Calculated properties

When the (110) orthorhombic RhCuB surface in Fdd2 is calculated with DFT (r2SCAN), the work function is 4.51 eV.
We ran DFT (r2SCAN) on the (10-12) surface of Sc3P2Te in P63/mmc and found that its work function is 2.90 eV.